Simulation summary

Formula; Symmetry; System; Method; Remark; Result
tetragonal HfH2(101)/trigonal SiTe2(10-10); -; -; r2SCAN+rVV10; the work of separation missed its lab check; contact potential -1.49 eV
monoclinic Co3IrTe8; C2/m; 193Ir nuclear gamma resonance (NGR) spectrum; r2SCAN+rVV10; -; "quadrupole splitting (Ir) 0.43 mm/s; field gradient Vzz (Ir) 2.76 ×10²¹ V/m²; field gradient's asymmetry (Ir) 0.11"
Au6GaGe2; C2/m; -; DFT (r2SCAN); -; field gradient's asymmetry (Ge) 0.26
tetragonal Rh6IrPd; P4/mmm; -; DFT (r2SCAN); -; "field gradient Vzz (Ir) -2.28 ×10²¹ V/m²; field gradient's asymmetry (Ir) 0.00; quadrupole coupling size (Ir) 45.0 MHz; highest NQR line (Ir) 22.5 MHz"
Sr3Pt7Au2; R-3m; 197Au Mössbauer spectrum; DFT (r2SCAN); -; "quadrupole splitting (Au) -2.90 mm/s; field gradient Vzz (Au) -27.4 ×10²¹ V/m²; field gradient's asymmetry (Au) 0.00"
orthorhombic Nb12MnAl3; Pmmm; -; DFT (r2SCAN); -; mean spins by Hirshfeld partitioning (Mn) 2.94 μB
MnFeAl2; Pmm2; -; r2SCAN with spin–orbit coupling; -; "orbital moments (spins along a, Mn) 0.019 μB; orbital moments (spins along a, Fe) 0.054 μB; orbital moments (spins along b, Mn) 0.016 μB; orbital moments (spins along b, Fe) 0.053 μB"
orthorhombic Sc6CoIr5; Cmmm; -; r2SCAN with spin–orbit coupling; -; "orbital moments (spins along a, Co) 0.039 μB; orbital moments (spins along b, Co) 0.040 μB"
orthorhombic Ca2Au4Zn5; Fmmm; 197Au nuclear gamma resonance (NGR) spectrum; DFT (r2SCAN); -; "quadrupole splitting (Au) -1.55 mm/s; field gradient Vzz (Au) -14.6 ×10²¹ V/m²; field gradient's asymmetry (Au) 0.19"
monoclinic BaIrCl6; C2/c; -; r2SCAN+rVV10; -; sizes of spin moments (with spin-orbit coupling, Ir) 0.09 μB
AgHg(SO4)2; C2/m; -; DFT (r2SCAN); -; "field gradient's asymmetry (Ag) 0.32; field gradient Vzz (Hg) 12.7 ×10²¹ V/m²; field gradient's asymmetry (Hg) 0.23; quadrupole coupling size (Hg) 118 MHz; highest NQR line (Hg) 59.8 MHz"
orthorhombic CuCoZrS4; Imma; holes in the valence band; HSE06 with spin–orbit coupling; -; "Seebeck coefficient at 300 K (doping 1e+18 per cm³) 519 μV/K; Seebeck coefficient at 300 K (doping 1e+19 per cm³) 327 μV/K; Seebeck coefficient at 300 K (doping 1e+20 per cm³) 166 μV/K; Seebeck coefficient at 300 K (doping 1e+21 per cm³) 49 μV/K"